Formula  Space group  Case  Method  Remark  Result
the aqueous cleavage of the Si-O bond of SiF3-OGa(OH)2(H2O) (a cluster model of a silicate of Ga) by OH⁻  -  3 further explicit waters, etchant at 1 mol/L, associative path  ωB97M-V/C-PCM//B3LYP-D4  this method missed its lab check; the vibrations don't confirm a saddle; includes the metal's uptake of water; the metal may hold too few waters; forms with a further bridge, which can be much lower, were left out  Gibbs energy of the fourth transition state relative to the separated reactants (Si-O breaks and H transfer, 25 °C) -53.7 kJ/mol
amorphous In-Ga oxide (In:Ga = 1:2)  -  O atom (bonded to 3 Ga; 3.71 Å from the defect) at interstitial H (charge -1; as a hydroxyl; nearest metals Ga at 2.5 Å, In at 2.7 Å, Ga at 2.8 Å, Ga at 3.0 Å and In at 3.1 Å)  HSE06 on r²SCAN geometries  such values missed their lab check; a learned potential made the glass; metals trap two of the electrons, and in HSE06 such forms are almost never as stable as charge +1  quadrupole coupling C_Q of ¹⁷O 6.08 MHz
GaAlAs2 (space group P-4m2) with 12.5% of the Al atoms replaced by Mg (1.4×10²¹ cm⁻³)  -  ordered-alloy model without spin-orbit coupling, periodic arrangement of neutral dopant atoms, undoped bulk r2SCAN cell dimensions  HSE06 on r²SCAN geometries  not checked against measurements  number of free holes per dopant 1; computed band gap of the undoped host 1.824 eV
SiH3SiHSiH3_ad on the mixed Co–Si termination of CoSi(100) already covered by Si adatoms at an areal density of 13.7 nm⁻²  -  lateral cell area: 1.17 nm²  rev-vdW-DF2  -  shortest bond from adsorbate Si to surface Si 2.35 Å; longest Si-H bond length within the adsorbate 1.50 Å; Si-Si bond length within the adsorbate 2.35 Å
In-Ga-Zn oxide (amorphous, 1:2:1 metal atomic ratio)  -  O atom (bonded to 3 Ga; 3.76 Å from the defect) at interstitial H (charge -1; as a hydroxyl; nearest metals In at 2.7 Å, In at 2.9 Å, Ga at 3.1 Å, Ga at 3.2 Å and In at 3.2 Å)  LAK on r²SCAN geometries  such values missed their lab check; a learned potential made the glass; metals trap two of the electrons, and in HSE06 such forms are almost never as stable as charge +1; includes a lasting rearrangement of the glass  quadrupole coupling C_Q of ¹⁷O 4.57 MHz
Mo3Al  Pm-3n  dissolved Cd, rich limits set by the pure elements or spontaneous vacancies, ignoring other compounds  optB86b-vdW on r²SCAN geometries  the same calculation in r2SCAN missed its lab check; this route is in doubt  equilibrium activation energy of diffusion by Mo vacancies, from its most stable site (Mo-rich) 6.75 eV; equilibrium activation energy of diffusion by Mo vacancies, from its most stable site (Al-rich) 5.23 eV
reaction Ni(CH3CH(CH2)CH3)Cl* + H* → NiCl* + CH3CH(CH3)CH3* on Al-terminated Ni2Al3(10-11)  -  -  optB88-vdW//rev-vdW-DF2  the same calculation in rev-vdW-DF2 missed its lab check; the path may rise further; only an estimate, as no saddle converged  activation barrier from the separately adsorbed reactants 1.09 eV
In-Ga-Zn oxide (amorphous, 1:3:6 metal atomic ratio)  -  Zn atom (bonded to 4 O; 3.86 Å from the defect) at an O vacancy with one H 3.6 Å away (charge -1; as H on metal; the missing O was bonded to 4 Zn; the metals nearest to the vacant site are Zn at 1.6 Å, In at 1.6 Å, Zn at 1.9 Å, Zn at 3.3 Å and Zn at 3.5 Å)  DFT-r2SCAN  such values missed their lab check; a learned potential made the glass; metals trap two of the electrons, and in HSE06 such forms are almost never as stable as charge +1  quadrupole coupling C_Q of ⁶⁷Zn 26.7 MHz; field-gradient asymmetry η 0.06
HfO2  Pca21  Ti on Hf's site next to Y on Hf's site, charge 0, spin 1/2, about C1 symmetry, nucleus: Hf with 7 O at 2.08 to 2.20 Å, 2.13 Å from the atom with the most spin  PBEsol on HSE06 geometries  hardly checked against measurements for such a metal; a lower, rearranged state exists; the electron may be partly the host's own; the isotropic part lacks core polarization  isotropic ¹⁷⁷Hf hyperfine coupling a -14.0 MHz; axial ¹⁷⁷Hf hyperfine coupling b (A∥ = a + 2b) -0.34 MHz
clean Cu2O(111) surface  -  N atom (bonded to 2 C and Si, and to Cu of the surface) of intact adsorbed SiMe3(NMe2), surface coverage 0.81 nm⁻²  r²SCAN ΔSCF on r²SCAN+rVV10 geometries  its lab check passed, but had no case like this; another termination may be more stable; the surface is metastable, as it has a lower form  core-level N 1s binding energy (from the vacuum level of the adsorbate-free surface, calibrated to one measured line) 404.88 eV
gaseous ZnMe(NSi2H6)  -  name: (disilylamido)(methyl)zinc  binary-encounter-Bethe (BEB) theory on G0W0 levels//ωB97X-D3(BJ)  not checked against measurements  total electron-impact ionization cross section at 70 eV 16.3 Å²; total electron-impact ionization cross section at 100 eV 15.9 Å²; total electron-impact ionization cross section at 200 eV 12.8 Å²; total electron-impact ionization cross section at 500 eV 7.79 Å²; total electron-impact ionization cross section at 1000 eV 4.84 Å²
methanol adsorbed on clean Re(0001)  -  undissociated, 0.95 molecules/nm²  RPBE  -  shortest bond from adsorbate O to surface Re 2.44 Å
In-Ga-Zn oxide (amorphous, 2:1:1 metal atomic ratio)  -  Zn atom (bonded to 4 O; 3.36 Å from the defect) at an O vacancy holding one H (charge -1; as H on metal; the missing O was bonded to 1 Ga and 2 Zn; nearest metals Zn at 1.6 Å, Ga at 1.6 Å, Zn at 2.6 Å, Zn at 2.7 Å and Zn at 3.4 Å)  DFT-r2SCAN  not checked against measurements; a learned potential made the glass; it may ionize in a larger cell; metals trap two of the electrons, and in HSE06 such forms are almost never as stable as charge +1; without the cell's charged background, about 0.2 eV higher per unit of positive charge; with the core hole its sign may differ  initial-state Zn 1s binding-energy shift (relative to its element's mean in the defect-free film) -0.41 eV; initial-state Zn 1s binding-energy shift (relative to the same atom without the defect) -0.05 eV
(101) α-cristobalite SiO2 bearing 4.9 NH2 groups per nm²  -  etch step (*O)2Si(OH)2 + H2O(g) → (*O)Si(OH)3 + *OH (H2O breaking the Si-O back bond, with a neighbouring group of the surface as the proton's relay; once the site has reacted with 1 H2O), 1.63 nm² slab model  r²SCAN+rVV10  the surface is metastable, as it has a lower form  length of the new Si-O bond in the product 1.62 Å; length of the new N-H bond in the product 1.01 Å; length of the new O-H bond in the product 0.98 Å
In-Ga-Zn oxide (amorphous, 2:1:3 metal atomic ratio)  -  In atom (neighbours O at 2.10, 2.12, 2.19, 2.22, 2.22 and 2.29 Å; nearest metal Zn at 2.97 Å; 5.39 Å from the defect) at an O vacancy holding one H (charge 0; as H on metal; the missing O was bonded to 1 In and 2 Zn; nearest metals Zn at 1.9 Å, In at 2.2 Å, Zn at 2.2 Å, In at 2.8 Å and Zn at 3.1 Å)  LAK on r²SCAN geometries  not checked against measurements; a learned potential made the glass; it may ionize in a larger cell; the isotropic part lacks core polarization; this form is never the stable one in HSE06  isotropic ¹¹⁵In hyperfine coupling 68.5 MHz; principal ¹¹⁵In hyperfine value (smallest in size) 65.5 MHz; principal ¹¹⁵In hyperfine value (middle in size) 65.8 MHz; principal ¹¹⁵In hyperfine value (largest in size) 74.1 MHz
amorphous GaZnO_x (Ga/Zn = 1/5)  -  O atom (bonded to 4 Zn; 3.28 Å from the defect) at interstitial H (charge -1; as a hydroxyl; nearest metals Zn at 2.5 Å, Zn at 2.5 Å, Zn at 2.6 Å, Zn at 2.6 Å and Zn at 2.9 Å)  HSE06 on r²SCAN geometries  such values missed their lab check; a learned potential made the glass; it may ionize in a larger cell; metals trap two of the electrons, and in HSE06 such forms are almost never as stable as charge +1; includes a lasting rearrangement of the glass  quadrupole coupling C_Q of ¹⁷O 1.54 MHz
In-Ga-Zn oxide (amorphous, 1:4:1 metal atomic ratio)  -  O atom (bonded to 1 In, 1 Ga and 1 Zn; 3.74 Å from the defect) at an O vacancy with one H 2.6 Å away (charge -1; as H on metal; the missing O was bonded to 1 In and 2 Ga; the metals nearest to the vacant site are Ga at 1.4 Å, In at 1.9 Å, Ga at 2.1 Å, Zn at 3.1 Å and Ga at 3.4 Å)  HSE06 on r²SCAN geometries  such values missed their lab check; a learned potential made the glass; metals trap two of the electrons, and in HSE06 such forms are almost never as stable as charge +1  quadrupole coupling C_Q of ¹⁷O 5.74 MHz
ligand-exchange pathway from TaH2F3 + SiH4 to TaH3F2 + SiH3F in the gas phase  -  -  PW6B95-D3(BJ)//ωB97X-D3(BJ)  not checked against measurements  reaction enthalpy at 298 K 47.3 kJ/mol
amorphous InZnO_x (In/Zn = 2/1)  -  Zn atom (bonded to 4 O at 1.87 to 2.11 Å), pristine, quenched model 6  HSE06 on r²SCAN geometries  such values missed their lab check; a learned potential made the glass; the sign means little, as η is near 1  quadrupole coupling C_Q of ⁶⁷Zn -26.8 MHz
clean TiN(100) surface  -  B atom (bonded to 3 C, and to N of the surface) of intact adsorbed BMe3, surface coverage 0.86 nm⁻²  r²SCAN ΔSCF on r²SCAN+rVV10 geometries  not checked against measurements; the hole is probably overscreened in this small cell  core-level B 1s binding-energy shift (relative to B bonded to 3 C in gaseous BMe3, after adding the adsorbate-free surface's work function) -3.09 eV; final-state (screening) part of the B 1s shift (relative to B bonded to 3 C in gaseous BMe3, after adding the adsorbate-free surface's work function) -3.00 eV
supported Mg_6 on the bare CoSi2(111) surface terminated by the Si-Co-Si trilayer  -  unreacted adsorbed state  r²SCAN+rVV10  this method missed its lab check; a larger cell may hold a lower, longer shape  energy of the heaped or upright form less the flat-lying form 0.70 eV
bare monoclinic ZrO2(-111)  -  ordered monolayer of the thiol C12H23F3S (R-SH → RS* + H*, R = 12,12,12-trifluorododecyl, H* on a surface anion), 4.51 molecules per nm², 2 per cell  rev-vdW-DF2  this kind of calculation missed its lab check; such tilts were far too large; protons moved, so the layer isn't quite the equation's product  mean tilt of the tails from the surface normal 41 degrees
In-Ga-Zn oxide (amorphous, 10:1:1 metal atomic ratio)  -  O atom (bonded to 4 In at 2.09 to 2.30 Å), pristine, quenched model 7  HSE06 on r²SCAN geometries  such values missed their lab check; a learned potential made the glass  quadrupole coupling C_Q of ¹⁷O 2.47 MHz
amorphous GaZnO_x (Ga/Zn = 1/1)  -  Ga atom (bonded to 4 O; 3.85 Å from the defect) (the lower in coupling of 2 such) at an O vacancy holding two H (charge +2; as one H on metal and a hydroxyl; the missing O was bonded to 2 Ga and 1 Zn; nearest metals Zn at 1.7 Å, Ga at 1.8 Å, Ga at 3.0 Å, Ga at 3.1 Å and Ga at 3.6 Å)  LAK on r²SCAN geometries  such values missed their lab check; a learned potential made the glass; includes a lasting rearrangement of the glass; the sign means little, as η is near 1  quadrupole coupling C_Q of ⁷¹Ga 8.3 MHz
aqueous Ge(OGeH3)2(OH)-OGeH3 + F⁻ reaction (Ge–O cleavage, GeO2 cluster model)  -  3 added explicit waters, c(etchant) = 1 mol/L, along the associative path  LC-ωPBE-D3(BJ)/SMD//B3LYP-D4  this method missed its lab check; in ωB97M-V/SMD it lies below a neighboring minimum, so is no barrier from that side  Gibbs energy of the third transition state relative to the separated reactants (Ge-O breaks, 25 °C) 77.5 kJ/mol
magnesium monoxide  Fm-3m  substitutional boron on the magnesium site, defect charge -1, tetragonal C4v symmetry  HSE06 at r²SCAN's lattice  -  bond length B-O (at the defect) 1.342 Å
RuSi  Pm-3m  I trapped at a vacancy of Si, I next to 8 Ru and 6 Si  DFT-r2SCAN  -  Bader charge of I 0.24 e; Bader volume of I 15.4 Å³
hexagonal gallium mononitride  -  pair made of substitutional germanium on the gallium site and substitutional lithium on the gallium site, total spin moment of 1 μB in the 0 charge state and 0 μB in the -1 charge state  DD-r²SCAN  such values missed their lab check  vertical emission energy if radiative (electron capture at charge 0) 1.76 eV; vertical photoionization energy (electron release from charge -1) 3.27 eV; vertical emission energy if radiative (hole capture at charge -1) 0.42 eV; vertical photoionization energy (hole release from charge 0) 1.93 eV
the gas-phase dissociation Si(NMe2)3(OiPr)⁺ → Si(NMe2)2(OiPr) + NMe2⁺ (rearranged)  -  -  ωB97M-V//ωB97X-D3(BJ)  not checked against measurements  dissociation energy at 0 K 2.91 eV
bare C54-TiSi2(001)  -  surface Ti atom (bonded to 8 Si, and to N of the adsorbate; 0.1 Å below the adsorbate-free surface's top heavy atom) beside intact adsorbed NH, coverage 0.64 per nm²  RPBE ΔSCF on r²SCAN+rVV10 geometries  its lab check passed, but had no case like this; the thin slab distorts; the surface is metastable, as it has a lower form; its calibration, in a metal, may not carry over  core-level Ti 2p3/2 binding energy (from the Fermi level, calibrated to one measured line) 453.82 eV
InGaZnO4 (amorphous, surface OH: 6.9 nm⁻²)  -  band of the antisymmetric C-H stretch of CH3 bonded to Ga (2 modes per cell) at the reacting site after the step O-GaMe2* + H2O → O-GaMe(OH)* + CH4 (earlier: GaMe3 binds at O-H and loses Me as CH4), A_cell = 1.2 nm²  r²SCAN+rVV10  such values missed their lab check in r2SCAN+rVV10; one small patch, and a learned potential made the glass; the product may have lower forms  harmonic wavenumber of the band's lowest mode 3125 cm-1; harmonic wavenumber of the band's highest mode 3131 cm-1
a Ga dangling bond (backed by three N) with added SH near the interface of SiO2 on the polar faces of GaN  -  0.7 Å into the GaN from interface 1, the Ga face, (0001), of GaN against SiO2  DFT-HSE06  one site in one model; the passivant also bonds to other atoms; its depth differs with its charge  net spin moment (charge state +2) 0.00 μB